Calculations on the tetragonal TiAl3(001)/cubic CdS(100) contact with r2SCAN+rVV10 with HSE06 band edges (remark: this method failed a lab check: a barrier's change between two metals on one substrate) yield a φBn of 0.703 eV and a φBp of 1.41 eV.

With r2SCAN+rVV10, we obtain for P212121 Ag2GeO3(001) on I4/mmm Ca4Sb2O(001) a work of separation of 1.95 J/m^2, a shortest film–substrate distance of 2.13 Å and an interface dipole (ID) of 1.71 eV.

Calculations on Pm-3m ScPt3(110) on F-43m BN(110), fit 2 with r2SCAN+rVV10 yield a shortest film–substrate distance of 2.10 Å and an interface dipole (ID) of -0.433 eV.

Calculations on the hexagonal AuSn(10-10)/hexagonal MoS2(0001) contact with r2SCAN+rVV10 with HSE06 band edges (remark: this method failed a lab check: a barrier's change between two metals on one substrate) yield a φBn of 0.439 eV and a φBp of 1.01 eV.

With r2SCAN+rVV10 with HSE06 band edges, we obtain for cubic InP(110) on an orthorhombic Zn2SnO4(010) [spinel (110)] substrate a valence band lineup (InP measured from Zn2SnO4) of 1.58 eV and a conduction band lineup (InP measured from Zn2SnO4) of 0.144 eV.

Calculations on Fm-3m Ar(100) on C2/c SrSiO3(100), fit 2 with r2SCAN+rVV10 yield a work of separation of 0.184 J/m^2, a shortest film–substrate distance of 3.24 Å and an interface dipole (ID) of -0.0904 eV.

Calculations on a cubic TaC(100)/tetragonal BiOCl(001) stack with r2SCAN+rVV10 yield a shortest film–substrate distance of 3.00 Å and an interface dipole (ID) of -0.878 eV.

Calculations on a cubic Ir(110)/hexagonal Li3P(10-10) stack, coincidence cell 3 with r2SCAN+rVV10 (remark: this method failed a lab check: work of separation) yield a work of separation of 2.77 J/m^2.

Calculations on a body-centered cubic K(100)/monoclinic YTaO4(001) stack with r2SCAN+rVV10 yield a shortest film–substrate distance of 2.66 Å and an interface dipole (ID) of -1.12 eV.

Calculations on the Al0.8Si0.2O0.97N0.42/GaN insulator-semiconductor interface with r2SCAN with hybrid band edges (remark: a learned potential made the glass) yield a valence-band offset ΔEv (barrier for holes) of 0.280 eV.

With r2SCAN+rVV10 with HSE06 band edges, we obtain for the face-centered cubic Al(100)/defect chalcopyrite ZnAl2Se4(100) contact (remark: this method failed a lab check: a barrier's change between two metals on one substrate) a φBn of 1.51 eV and a φBp of 1.72 eV.

With r2SCAN+rVV10, we obtain for a tetragonal Mo2N(001)/tetragonal CdZnTe2(001) [zincblende (100)] stack, coincidence cell 3 (remark: this method failed a lab check: work of separation) a work of separation of 1.58 J/m^2.